Sr2Zn3 in P-3m1 by PET-OMat-S (machine-learned potential) → elastic constant C44 7.62 GPa, Voigt-Reuss-Hill Poisson ratio ν_VRH 0.352, longitudinal wave speed c_L in a polycrystal 2.949 km/s, aggregate shear-wave velocity V_S 1.408 km/s, θ_D from the mean sound velocity 151.3 K
BeCs4Sb2 in R-3m by SG4 → enthalpy of formation -0.30 eV/atom
Hg4Se5TeZn2 in P3m1, biaxial ε_∥ = +2%, (10-10) plane by r2SCAN → lowest optical phonon frequency at Γ (imaginary shown as negative) 17.43 cm⁻¹
In2N4SnZn in I-4 by MACE-MPA-0 (machine-learned potential) → bulk elastic modulus 131 GPa